Relaxed structures from a DFT study of Sb on Al's site at the Sb core of the 90° Shockley partial in AlSb (F-43m)

They can include metastable forms and reference structures, such as a clean host or a free molecule. Learned potentials proposed many of the starting structures, and made any amorphous part.

The defect in the dipole's cell (Al287Sb289, charge -2), relaxed in r2SCAN:
576
Lattice="21.3824 -21.4636 0.0156 23.9224 21.4636 -0.0279 0 0 17.4789" pbc="T T T"
Al 24.765 -17.431 0.016
Sb 24.648 -14.753 0.011
Al 19.632 -13.832 0.007
Al 27.133 -13.812 0.007
Sb 11.952 -11.175 0.015
Sb 19.579 -11.154 0.01
Sb 27.097 -11.15 0.007
Al 22.104 -10.27 0.009
Sb 22.127 -7.595 0.014
Sb 29.621 -7.616 0.009
Al 9.369 -6.669 0.018
Al 17.091 -6.689 0.004
Al 24.649 -6.698 0.01
Al 32.132 -6.75 0.024
Sb 32.168 -4.092 0.028
Sb 9.277 -3.989 0.022
Sb 17.217 -4.014 0.001
Sb 24.757 -4.025 0.014
Al 4.181 -3.122 0.015
Al 19.784 -3.128 0.008
Al 27.278 -3.116 -0.002
Sb 20.15 -0.467 0.005
Al 1.265 0.456 0.034
Al 22.676 0.457 -0.004
Sb 23.011 3.123 0.008
Sb 15.633 3.263 -0.001
Al 25.551 4.029 0.008
Al 18.125 4.081 0.009
Sb 33.324 6.587 0.034
Sb 18.205 6.735 0.009
Sb 25.686 6.708 0.008
Al 20.705 7.619 0.005
Al 28.227 7.593 0.014
Sb 20.727 10.286 0.004
Sb 28.264 10.278 0.005
Al 15.722 11.132 0.02
Al 23.232 11.186 -0.002
Al 30.799 11.169 0.011
Sb 15.693 13.788 0.049
Sb 23.191 13.86 -0.01
Sb 30.771 13.857 -0.004
Al 18.183 14.691 -0.011
Al 25.701 14.757 -0.009
Sb 25.591 17.433 -0.02
Al 20.558 18.3 -0.02
Sb 3.809 -0.453 0.101
Al 8.665 0.433 0.066
Al 33.178 3.852 0.057
Al 34.685 -3.288 0.161
Al 15.091 0.675 0.326
Sb 35.114 -0.667 0.618
Al 12.73 0.665 1.41
Sb 37.794 -0.616 1.895
Sb 13.319 -3.893 2.025
Al 13.259 -6.599 2.12
Sb 31.106 -0.577 2.127
Sb 11.941 3.175 2.064
Sb 37.166 3.888 2.101
Al 7.077 4.082 2.145
Al 9.483 7.64 2.126
Sb 18.532 -18.323 2.18
Al 21.035 -17.418 2.198
Sb 20.888 -14.744 2.195
Sb 28.374 -14.721 2.175
Al 23.399 -13.854 2.195
Al 15.85 -13.814 2.194
Sb 23.346 -11.182 2.194
Sb 30.834 -11.174 2.172
Sb 15.785 -11.127 2.189
Al 33.354 -10.352 2.186
Al 25.853 -10.282 2.196
Al 10.688 -10.237 2.207
Al 18.322 -10.244 2.199
Sb 33.34 -7.71 2.19
Sb 18.342 -7.564 2.208
Sb 25.864 -7.617 2.196
Sb 10.706 -7.521 2.2
Al 20.884 -6.689 2.202
Al 28.375 -6.741 2.189
Sb 28.434 -4.078 2.189
Sb 5.498 -3.996 2.209
Sb 21 -4.014 2.212
Al 38.241 -3.254 2.164
Al 30.941 -3.231 2.202
Al 15.964 -3.068 2.168
Al 23.542 -3.111 2.2
Al 8.023 -3.04 2.247
Sb 23.844 -0.443 2.209
Al 19.034 0.44 2.228
Al 26.388 0.469 2.171
Al 42.834 0.47 2.161
Sb 4.621 3.117 2.186
Sb 19.289 3.113 2.195
Sb 26.792 3.13 2.199
Al 21.796 4.026 2.199
Al 29.374 3.99 2.198
Al 14.385 4.153 2.155
Sb 21.926 6.702 2.193
Sb 29.495 6.683 2.199
Sb 14.454 6.795 2.188
Sb 37.217 6.836 2.187
Al 32.058 7.544 2.213
Al 16.968 7.608 2.193
Al 24.442 7.61 2.194
Sb 16.978 10.262 2.198
Sb 24.484 10.29 2.188
Sb 32.088 10.26 2.194
Al 19.473 11.164 2.19
Al 27.006 11.191 2.188
Sb 19.432 13.831 2.183
Sb 26.981 13.873 2.181
Al 21.926 14.736 2.179
Al 29.506 14.784 2.184
Sb 21.814 17.407 2.167
Al 24.299 18.325 2.165
Sb 23.966 21 2.178
Al 35.835 -6.85 2.277
Sb 16.54 -0.449 2.262
Al 5.12 0.461 2.262
Sb 34.172 2.864 2.32
Sb 35.791 -4.204 2.372
Sb 7.718 -0.366 2.42
Al 33.541 0.332 2.542
Sb 12.771 -0.405 3.941
Al 38.92 0.422 4.188
Sb 14.504 -7.516 4.345
Al 12.164 -3.002 4.27
Sb 41.515 -0.46 4.27
Al 30.045 0.423 4.321
Sb 15.55 3.112 4.32
Al 10.743 4.123 4.274
Al 41.194 4.053 4.339
Sb 10.726 6.778 4.299
Al 20.547 18.333 4.335
Sb 22.277 -18.335 4.386
Al 24.772 -17.432 4.389
Sb 24.639 -14.761 4.382
Sb 17.098 -14.737 4.383
Al 27.137 -13.864 4.377
Al 19.625 -13.848 4.383
Sb 11.953 -11.17 4.394
Sb 19.577 -11.169 4.38
Sb 27.079 -11.2 4.378
Al 22.101 -10.282 4.381
Al 29.583 -10.327 4.365
Al 14.488 -10.226 4.369
Sb 29.567 -7.679 4.375
Sb 22.128 -7.607 4.382
Al 32.089 -6.9 4.377
Al 17.069 -6.654 4.393
Al 24.647 -6.703 4.382
Al 9.452 -6.544 4.391
Sb 32.061 -4.274 4.366
Sb 39.474 -4.082 4.374
Sb 17.159 -3.967 4.406
Sb 24.755 -4.031 4.384
Sb 9.483 -3.812 4.397
Al 4.152 -3.133 4.383
Al 19.75 -3.108 4.398
Al 27.275 -3.134 4.378
Sb 3.791 -0.462 4.383
Sb 27.53 -0.462 4.38
Al 15.27 0.426 4.422
Al 1.265 0.459 4.369
Al 22.667 0.458 4.428
Sb 23.018 3.125 4.388
Sb 30.548 3.077 4.446
Sb 38.69 3.098 4.434
Sb 8.249 3.259 4.363
Al 18.054 4.002 4.372
Al 25.554 4.037 4.384
Sb 33.314 6.612 4.419
Sb 18.173 6.674 4.374
Sb 25.697 6.719 4.379
Al 13.221 7.646 4.37
Al 20.677 7.584 4.377
Al 28.238 7.613 4.377
Al 35.856 7.582 4.395
Sb 13.212 10.291 4.376
Sb 20.713 10.257 4.371
Sb 28.29 10.305 4.371
Al 15.734 11.107 4.391
Al 23.218 11.168 4.373
Al 30.828 11.219 4.369
Sb 15.717 13.751 4.418
Sb 23.182 13.844 4.365
Sb 30.839 13.927 4.362
Al 18.182 14.711 4.37
Al 25.689 14.746 4.363
Sb 25.57 17.421 4.354
Al 34.492 -3.328 4.549
Sb 20.118 -0.446 4.478
Al 33.152 3.893 4.497
Al 8.832 0.669 4.704
Sb 33.947 -0.716 5.021
Al 11.189 0.657 5.789
Sb 31.355 -0.682 6.359
Sb 37.903 -0.498 6.429
Sb 11.917 3.17 6.44
Sb 15.772 -11.152 6.548
Sb 30.834 -11.182 6.549
Sb 13.31 -3.889 6.545
Al 30.948 -3.311 6.548
Al 38.203 -3.181 6.537
Al 42.763 0.454 6.483
Al 14.407 4.044 6.517
Sb 14.438 6.711 6.539
Al 9.488 7.626 6.502
Sb 19.436 13.815 6.544
Sb 26.969 13.855 6.547
Al 21.92 14.751 6.543
Al 29.492 14.755 6.543
Sb 21.803 17.429 6.528
Al 24.294 18.339 6.534
Sb 23.952 21.016 6.518
Sb 18.498 -18.333 6.569
Al 21.012 -17.433 6.574
Sb 20.877 -14.755 6.573
Sb 28.371 -14.717 6.578
Al 23.39 -13.863 6.571
Al 15.802 -13.841 6.565
Sb 23.34 -11.188 6.57
Al 18.312 -10.269 6.563
Al 25.848 -10.288 6.562
Al 33.345 -10.329 6.578
Al 10.689 -10.229 6.579
Sb 33.331 -7.685 6.587
Sb 18.346 -7.589 6.561
Sb 25.861 -7.621 6.568
Sb 10.705 -7.517 6.576
Al 35.842 -6.861 6.609
Al 28.375 -6.757 6.565
Al 20.887 -6.704 6.568
Al 13.256 -6.596 6.552
Sb 28.43 -4.095 6.568
Sb 5.471 -4.032 6.558
Sb 21.014 -4.03 6.568
Al 7.983 -3.066 6.562
Al 23.557 -3.121 6.577
Al 15.921 -3.034 6.614
Sb 23.901 -0.457 6.595
Al 4.902 0.45 6.609
Al 18.817 0.451 6.649
Al 26.421 0.472 6.59
Sb 4.613 3.126 6.564
Sb 19.26 3.108 6.568
Sb 26.761 3.138 6.591
Sb 34.706 3.081 6.628
Al 21.782 4.014 6.57
Al 29.315 4.023 6.599
Al 37.245 4.015 6.566
Al 7.08 4.088 6.576
Sb 21.917 6.694 6.564
Sb 29.486 6.708 6.57
Sb 37.194 6.703 6.555
Al 16.949 7.57 6.558
Al 24.437 7.599 6.565
Al 32.043 7.59 6.576
Sb 16.975 10.226 6.566
Sb 24.479 10.279 6.558
Sb 32.082 10.292 6.561
Al 19.468 11.148 6.553
Al 27.002 11.174 6.557
Sb 35.798 -4.218 6.653
Sb 7.387 -0.445 6.659
Sb 16.207 -0.363 6.786
Al 35.432 0.479 6.847
Sb 11.155 -0.431 8.3
Al 11.793 -3.03 8.631
Al 39.069 0.398 8.65
Al 10.758 4.109 8.637
Al 27.131 -13.814 8.75
Sb 27.094 -11.153 8.75
Al 14.497 -10.263 8.74
Al 29.606 -10.28 8.734
Sb 14.539 -7.569 8.713
Al 17.094 -6.691 8.75
Sb 39.463 -4.103 8.707
Sb 17.222 -4.014 8.747
Sb 27.755 -0.452 8.695
Sb 41.616 -0.463 8.699
Al 30.357 0.442 8.688
Sb 8.318 3.122 8.725
Sb 30.686 3.11 8.722
Sb 38.57 3.07 8.724
Sb 15.63 3.265 8.74
Al 41.094 4.025 8.72
Sb 10.719 6.761 8.685
Al 13.223 7.612 8.724
Al 20.702 7.624 8.747
Al 35.869 7.574 8.745
Sb 13.213 10.262 8.737
Sb 20.724 10.291 8.744
Sb 28.265 10.278 8.749
Al 15.73 11.097 8.748
Al 23.229 11.192 8.739
Sb 23.187 13.867 8.731
Sb 30.772 13.858 8.738
Al 18.178 14.697 8.72
Al 25.698 14.762 8.731
Sb 25.584 17.437 8.72
Al 20.537 18.323 8.713
Sb 22.266 -18.339 8.759
Al 24.761 -17.432 8.761
Sb 17.072 -14.753 8.752
Sb 24.645 -14.756 8.756
Al 19.601 -13.854 8.756
Sb 11.958 -11.175 8.762
Sb 19.566 -11.171 8.754
Al 22.095 -10.278 8.755
Sb 22.13 -7.599 8.759
Sb 29.618 -7.618 8.751
Al 32.131 -6.76 8.769
Al 9.369 -6.667 8.763
Al 24.656 -6.696 8.758
Sb 32.174 -4.097 8.766
Sb 9.277 -3.988 8.764
Sb 24.783 -4.018 8.763
Al 4.176 -3.121 8.755
Al 19.79 -3.126 8.76
Al 27.317 -3.113 8.762
Sb 3.792 -0.454 8.836
Sb 20.163 -0.466 8.761
Al 8.668 0.432 8.806
Al 1.24 0.451 8.767
Al 22.695 0.454 8.77
Sb 23.005 3.123 8.764
Al 25.541 4.032 8.778
Al 33.3 3.954 8.786
Al 18.12 4.085 8.752
Sb 18.202 6.739 8.752
Sb 25.687 6.71 8.756
Sb 33.322 6.659 8.753
Al 28.229 7.594 8.762
Al 30.799 11.17 8.754
Sb 15.709 13.742 8.765
Al 34.693 -3.292 8.875
Al 15.086 0.678 9.068
Sb 35.165 -0.677 9.217
Al 12.726 0.667 10.151
Sb 13.318 -3.893 10.765
Sb 37.8 -0.641 10.758
Sb 11.939 3.176 10.805
Sb 18.483 -18.326 10.924
Al 20.998 -17.423 10.934
Sb 20.88 -14.748 10.936
Sb 28.377 -14.718 10.916
Al 15.751 -13.896 10.938
Al 23.393 -13.851 10.936
Sb 15.753 -11.189 10.931
Sb 23.353 -11.176 10.935
Sb 30.831 -11.17 10.916
Al 18.293 -10.28 10.941
Al 25.862 -10.265 10.938
Al 33.344 -10.336 10.935
Sb 33.326 -7.692 10.95
Sb 18.335 -7.589 10.949
Sb 25.893 -7.594 10.94
Sb 10.707 -7.524 10.942
Al 20.881 -6.7 10.946
Al 28.408 -6.699 10.937
Al 13.258 -6.599 10.861
Sb 5.496 -3.997 10.947
Sb 28.515 -4.027 10.946
Al 38.232 -3.274 10.913
Al 15.961 -3.068 10.908
Sb 23.942 -0.445 10.945
Al 26.531 0.45 10.925
Al 42.791 0.466 10.897
Sb 4.634 3.118 10.918
Sb 19.279 3.118 10.939
Sb 26.838 3.123 10.935
Al 37.167 3.872 10.91
Al 21.784 4.033 10.944
Al 7.086 4.085 10.882
Al 14.383 4.155 10.897
Sb 37.136 6.603 10.918
Sb 21.923 6.708 10.934
Sb 29.51 6.673 10.936
Sb 14.454 6.795 10.93
Al 9.483 7.644 10.868
Al 16.967 7.611 10.937
Al 24.44 7.616 10.937
Sb 16.976 10.264 10.945
Sb 24.481 10.295 10.927
Sb 32.092 10.264 10.937
Al 19.468 11.173 10.928
Al 27.004 11.194 10.929
Sb 19.423 13.84 10.921
Sb 26.979 13.876 10.92
Al 21.915 14.748 10.915
Al 29.505 14.782 10.925
Sb 21.795 17.42 10.901
Al 24.283 18.33 10.901
Sb 23.936 21.003 10.907
Al 10.695 -10.24 10.954
Al 35.845 -6.908 10.978
Sb 35.813 -4.291 11.041
Sb 21.017 -4.019 10.955
Al 31.039 -3.154 10.965
Al 23.568 -3.109 10.95
Al 8.02 -3.039 10.986
Sb 31.329 -0.482 10.962
Sb 16.536 -0.449 11.002
Al 19.027 0.444 10.969
Al 5.116 0.46 10.993
Sb 34.517 3.05 11.001
Al 29.429 3.974 10.954
Al 32.066 7.552 10.965
Sb 7.715 -0.366 11.156
Al 33.817 0.445 11.164
Sb 12.766 -0.405 12.68
Al 12.16 -3.002 13.008
Al 38.94 0.396 12.999
Al 10.744 4.126 13.015
Sb 10.728 6.781 13.039
Sb 22.296 -18.331 13.097
Al 24.787 -17.422 13.114
Sb 17.073 -14.768 13.114
Sb 24.651 -14.75 13.117
Al 19.601 -13.862 13.119
Al 27.147 -13.843 13.114
Sb 11.961 -11.195 13.13
Sb 19.572 -11.18 13.118
Sb 27.1 -11.174 13.117
Al 22.099 -10.282 13.12
Al 29.603 -10.281 13.106
Al 14.484 -10.235 13.105
Sb 22.141 -7.604 13.121
Sb 29.611 -7.622 13.121
Sb 14.504 -7.523 13.082
Al 32.12 -6.765 13.131
Al 17.067 -6.659 13.128
Al 24.664 -6.69 13.124
Al 9.449 -6.544 13.129
Sb 39.47 -4.082 13.128
Sb 17.161 -3.971 13.14
Sb 24.801 -4.018 13.126
Sb 9.481 -3.812 13.135
Al 4.148 -3.133 13.119
Al 19.751 -3.108 13.128
Al 27.332 -3.106 13.142
Sb 35.106 -0.675 13.129
Sb 3.789 -0.461 13.114
Sb 41.547 -0.451 13.054
Sb 27.702 -0.448 13.142
Al 1.264 0.46 13.092
Al 22.688 0.455 13.136
Sb 15.546 3.113 13.061
Sb 23.024 3.124 13.114
Sb 38.553 3.073 13.074
Sb 8.252 3.26 13.102
Al 18.046 4.01 13.115
Al 25.564 4.03 13.108
Al 41.088 4.01 13.076
Sb 18.17 6.683 13.12
Sb 25.704 6.714 13.111
Al 35.871 7.548 13.114
Al 20.674 7.59 13.116
Al 28.247 7.608 13.114
Al 13.221 7.653 13.11
Sb 13.213 10.298 13.116
Sb 20.709 10.263 13.109
Sb 28.291 10.302 13.106
Al 15.732 11.122 13.137
Al 23.214 11.173 13.111
Al 30.83 11.213 13.115
Sb 23.176 13.848 13.099
Sb 30.839 13.923 13.103
Al 18.178 14.716 13.114
Al 25.684 14.748 13.1
Sb 25.564 17.423 13.087
Al 20.541 18.343 13.083
Sb 32.146 -4.116 13.163
Al 34.636 -3.254 13.194
Sb 20.133 -0.447 13.2
Al 15.264 0.426 13.159
Sb 30.669 3.074 13.163
Al 33.291 3.903 13.233
Sb 33.327 6.621 13.171
Sb 15.709 13.765 13.163
Al 30.287 0.391 13.271
Al 8.83 0.67 13.441
Al 11.186 0.657 14.528
Sb 18.549 -18.33 15.249
Al 42.828 0.457 15.226
Sb 11.915 3.17 15.181
Al 9.491 7.636 15.238
Al 21.047 -17.423 15.278
Sb 20.891 -14.745 15.3
Sb 28.374 -14.711 15.315
Al 15.791 -13.857 15.294
Al 23.402 -13.849 15.303
Sb 15.768 -11.164 15.284
Sb 23.356 -11.173 15.304
Sb 30.839 -11.171 15.285
Al 18.307 -10.274 15.299
Al 25.864 -10.262 15.298
Al 33.346 -10.306 15.311
Al 10.69 -10.236 15.306
Sb 33.335 -7.659 15.319
Sb 18.344 -7.593 15.295
Sb 25.894 -7.592 15.308
Sb 10.704 -7.523 15.309
Al 20.885 -6.705 15.301
Al 28.409 -6.695 15.307
Al 13.254 -6.598 15.286
Sb 5.469 -4.032 15.294
Sb 21.012 -4.032 15.297
Sb 28.525 -4.03 15.324
Sb 13.308 -3.89 15.281
Al 38.22 -3.16 15.3
Al 7.981 -3.065 15.3
Al 23.555 -3.121 15.299
Al 31.021 -3.054 15.331
Al 15.919 -3.035 15.346
Sb 23.9 -0.458 15.305
Sb 37.909 -0.494 15.26
Al 4.9 0.452 15.342
Al 26.424 0.463 15.285
Sb 4.615 3.129 15.296
Sb 19.262 3.107 15.301
Sb 26.784 3.131 15.297
Al 14.406 4.044 15.258
Al 21.785 4.013 15.296
Al 29.348 4.018 15.297
Al 37.246 3.955 15.281
Al 7.081 4.092 15.312
Sb 14.44 6.711 15.276
Sb 21.919 6.694 15.297
Sb 29.492 6.705 15.307
Sb 37.189 6.659 15.297
Al 16.945 7.584 15.304
Al 24.44 7.597 15.295
Al 32.055 7.568 15.337
Sb 16.968 10.244 15.318
Sb 24.479 10.277 15.292
Sb 32.086 10.276 15.306
Al 19.466 11.149 15.295
Al 27.002 11.173 15.291
Sb 19.434 13.813 15.287
Sb 26.968 13.854 15.282
Al 21.921 14.746 15.283
Al 29.491 14.755 15.281
Sb 21.81 17.42 15.264
Al 24.3 18.335 15.274
Sb 23.998 21.015 15.264
Al 35.84 -6.815 15.356
Sb 35.8 -4.173 15.395
Sb 31.696 -0.491 15.352
Sb 7.385 -0.444 15.396
Al 18.818 0.45 15.369
Sb 34.697 3.008 15.423
Sb 16.207 -0.364 15.517
Al 35.272 0.351 15.54
Sb 11.153 -0.431 17.04
Al 30.165 0.382 17.316
Sb 38.819 3.062 17.297
Al 17.336 -17.39 17.443
Sb 14.536 -7.568 17.447
Al 11.793 -3.03 17.369
Sb 41.707 -0.485 17.445
Al 39.206 0.403 17.352
Al 10.754 4.11 17.377
Sb 10.72 6.763 17.421
Sb 22.272 -18.336 17.486
Sb 17.109 -14.72 17.477
Al 14.496 -10.263 17.471
Al 29.608 -10.276 17.47
Sb 39.477 -4.114 17.456
Sb 27.6 -0.454 17.47
Sb 8.313 3.123 17.466
Sb 30.573 3.061 17.462
Al 13.225 7.613 17.458
Al 35.855 7.574 17.458
Sb 13.217 10.263 17.463
